First-principles data

1. (010) double perovskite Ca2FeSbO6 surface, terminated by 2 O over Ca: r2SCAN+U moment within spheres of topmost atoms (Fe) 3.67 μB
2. (100) Cu4FeGe2S7 surface in C2, #5, terminated by CuS over CuS and GeS, from the bulk band edges: r²SCAN ionization energy 5.47 eV
3. (101) BaRh2GaGe surface in I4mm, #107, terminated by Ga over Rh: r²SCAN work function 4.12 eV
4. (100) Sr2CoSi2O7 surface in P-421m, #113, terminated by O over Sr: r2SCAN+U empty surface states below conduction bottom 0.82 eV, tensile surface stress averaged over directions 0.9 N/m
5. KCuO2 in Cmcm, (110) surface, ending in K over 2 O: r²SCAN outer atoms move out from slab middle (K) -0.11 Å
6. Sc3VO6 in R-3, (10-11) surface, ending in half a plane of V over O, from the bulk band edges: HSE electron affinity 2.42 eV
7. (110) Sc4As3Se surface in Cmmm, #65, terminated by a half-occupied layer of AsSe over 2 Sc: r²SCAN work function 4.85 eV
8. (001) Y6Ag5Au surface in Cmmm, #65, terminated by 3 Ag over 3 Y: r²SCAN work function 3.98 eV
9. baddeleyite-type hafnium oxide, Al substitutional on Hf adjacent to a S substitutional on O: HSE (remark: Al_Hf–S_O(+7) has rearranged away from the named sites; the host may rearrange around Al_Hf–S_O(+7); Al_Hf–S_O(+7) may not be converged; a level of Al_Hf–S_O may be missing; shallow levels aren't counted) highest stable charge 7 e
10. (110) In2SnSe surface in I-42d, #122, terminated by In2SnSe over In2SnSe: r2SCAN+rVV10 surface energy 0.49 J/m²
11. (001) calcium pyrovanadate surface in P-1, #2, terminated by O over O and CaO: r²SCAN filled surface states above valence top 0.22 eV, tensile surface stress averaged over directions 0.4 N/m
12. sulvanite Cu3NbTe4 in P-43m, #215, native Te interstitial, at the defect's most favorable μ limit: r2SCAN+rVV10 with HSE06 band edges (remark: further charges may be stable) formation energy with Fermi level at valence band top (charge +1) 1.80 eV, formation energy with Fermi level at valence band top (charge 0) 2.34 eV, formation energy with Fermi level at valence band top (charge -1) 3.75 eV
13. alpha-Ga4GeO8 in C2/m, #12, Mg substitutional on Ga, Wyckoff position 4i (0.24, 0, 0.64): r2SCAN with HSE06 band edges (remark: further charges may be stable) transition level above valence band (0/-1) 1.41 eV, transition level below conduction band (0/-1) 2.84 eV
14. Y6MoO12 in R-3, #148, H in an interstitial position: HSE (remark: further charges may be stable) emission width at 300 K (hole capture at charge 0) 0.72 eV
15. Li3BO3 in P21/c, Si on B's site: r2SCAN with HSE06 band edges emission width at 300 K (hole capture at charge -1) 1.00 eV
16. (001) Ag2HgSiTe2Se2 surface in C2, #5, terminated by a half-occupied layer of Hg over Te, from the bulk band edges: HSE ionization energy 5.41 eV